{"compound": "LaRh₂Si₂N", "space_group": "I4/mmm, no. 139", "system": "(100) facet, thickness t = 8.0 Å", "method": "GGA-PBEsol", "WF [eV]": 4.08}
{"compound": "Li₂RaGeSe₄", "space_group": "I4̄2m, no. 121", "system": "(100) facet, thickness t = 3.5 Å", "method": "HSE", "calculated minimum direct band gap [eV]": 2.586}
{"compound": "MgSc₃Pd₂", "space_group": "P4/mmm, no. 123", "system": "(110) facet, thickness t = 9.5 Å", "method": "r²SCAN", "WF [eV]": 3.61}
{"compound": "HgC4N2H4Br2", "space_group": "C2/m", "system": "neutral C vacancy, 26-atom cell", "method": "r2SCAN+D3(BJ)", "remark": "doubtful: the cell's symmetry or starting geometry may have kept it from a lower structure", "total spin moment per cell [μ_B]": 2}
{"compound": "WPt₃", "space_group": "Pmmn, no. 59", "system": "(100) facet, thickness t = 9.1 Å", "method": "HSE", "remark": "doubtful: it includes the strain energy of another functional's geometry", "surface formation energy [J/m^2]": 2.17}
{"compound": "YCo₂P₂", "space_group": "P3̄m1, no. 164", "system": "neutral vacancy on the Co sublattice, 30-atom supercell", "method": "LDA", "DOS within ~0.4 eV of EF [states/eV per atom]": 0.688}
{"compound": "Rb₂CoSe₂", "space_group": "Ibam, no. 72", "system": "neutral Co self-interstitial, supercell size: 30 atoms, reference: pure elements", "method": "r²SCAN", "remark": "not the ground state", "energy of formation [eV]": 1.91}
{"compound": "La438 (La₄Ni₃O₈)", "space_group": "Fmmm, no. 69", "system": "Ni-site Ir (site 1 of 2), on 1 of 6 sublattice sites", "method": "GGA-PBEsol", "DOS within ~0.4 eV of EF [states/eV per atom]": 0.417, "electron spin polarization in an energy window around EF [%]": -32.12, "total spin moment per cell [μ_B]": 3.033, "maximum spin magnetic moment on a single atom [μ_B]": 1.003}
{"compound": "ordered Sc₂In₀.₅Al₀.₅", "space_group": "P6̄m2, no. 187", "system": "(112̄0) facet, thickness t = 9.8 Å", "method": "r²SCAN", "calculated band gap [eV]": 0.00}
{"compound": "Sr₂Pt₂Al₃", "space_group": "C2/m, no. 12", "system": "(001) facet, thickness t = 6.5 Å", "method": "HSE", "remark": "doubtful", "DOS within ~0.2 eV of EF [states/eV per atom]": 0.564}
{"compound": "RbSc₅Se₈", "space_group": "C2/m, no. 12", "method": "SOGGA", "remark": "doubtful", "conduction-band effective mass [m_0]": 0.60}
{"compound": "UHg₂", "space_group": "P6/mmm, no. 191", "system": "(112̄0) facet, thickness t = 12.7 Å", "method": "TASK", "net magnetization [μ_B/atom]": 1.36}
{"compound": "K₂NaInP₂", "space_group": "C2/c, no. 15", "system": "neutral vacancy on the K sublattice, supercell size: 24 atoms, reference: pure elements", "method": "r²SCAN", "remark": "doubtful: it includes the strain energy of another functional's geometry", "energy of formation [eV]": 2.04}
{"compound": "Y2ScAlO6", "space_group": "P21/c", "system": "(010) surface, 5.5 Å film", "method": "r²SCAN", "CBM depth below vacuum [eV]": 2.27}
{"compound": "Pt3Pd3Ge2Si", "space_group": "P-6", "method": "HSE", "bulk modulus B [GPa]": 198}
{"compound": "MnRh₂Si", "space_group": "I4/mmm, no. 139", "method": "PET-OMat-S (machine-learned potential)", "mean atomic volume [A^3/atom]": 13.3}